Simulation summary

| compound | space group | method | remark | magnetic moment per atom [μ_B/atom] |
|---|---|---|---|---|
| CsSb(SO₄)₂ | P1 | r²SCAN+rVV10 | - | 0.00 |
| Zr₅Sb₃Se | P6₃/mcm | r²SCAN | - | 0.00 |
| Li6SrIr3 | P-62m | r²SCAN | - | 0.00 |
| Cs₂Se₃S₂ | Cmc2₁ | r²SCAN+rVV10 | - | 0.00 |
| NaBiSn₂Te₄ | R3̄m | r²SCAN+rVV10 | - | 0.00 |
| La₂AcNpO₈ | C2/c | r²SCAN | - | 0.00 |
| K₃Y₂V₃O₁₂ | Ia3̄d | r²SCAN | - | 0.00 |
| Th2Mo2C3 | C2/m | PBEsol | - | 0.00 |
| KBrCl₂ | Pbca | r²SCAN+rVV10 | - | 0.00 |
| NaScAs₂O₇ | C2 | r²SCAN+rVV10 | - | 0.00 |
| Li2GeSeS2 | Cmc21 | r²SCAN+rVV10 | - | 0.00 |
| cubic ZnIn₂S₄ | - | r²SCAN | - | 0.00 |
| rhombohedral Sb₂Te₃ | R3̄m | r²SCAN+rVV10 | - | 0.00 |
| Bi₂GeTe₄ | R3̄m | rev-vdW-DF2 | - | 0.00 |
| K₂Au₃BH₄ | P3 | r²SCAN+rVV10 | - | 0.00 |
| SrAgPb | P6₃/mmc | r²SCAN+rVV10 | - | 0.00 |
| CsBSe₂ | C2/c | r²SCAN | - | 0.00 |
| HfZr₂Ti | P6̄m2 | r²SCAN | - | 0.00 |
| Ti₆AgCd | Pm3̄ | r²SCAN | - | 0.00 |
| Mg₄ZnTe₅ | R3m | r²SCAN | - | 0.00 |
| SrPdTl₂ | Cmcm | r²SCAN | - | 0.00 |
| Li₁₀SrGe₆O₁₈ | P1 | r²SCAN | - | 0.00 |
| LaB₃C₃ | Pmma | r²SCAN | - | 0.00 |
| CaTl5O2 | R-3m | r²SCAN | - | 0.00 |
| NaLiHg₂ | P4/mmm | r²SCAN | - | 0.00 |
| B1 PbS | - | r²SCAN+rVV10 | - | 0.00 |
| TmZn₅ | P6/mmm | r²SCAN | 4f moments left out | 0.00 |
| Hg₂Pt₃O₈ | P6₃/mmc | r²SCAN | - | 0.00 |
| Cs₂Cd₂W₃O₁₂ | P3 | r²SCAN | - | 0.00 |
| GaSiS | R-3m | r²SCAN | - | 0.00 |
| CaHgCl4 | P2/c | r²SCAN+rVV10 | - | 0.00 |
| Li2SnO3 | C2/c | HSE06 | - | 0.00 |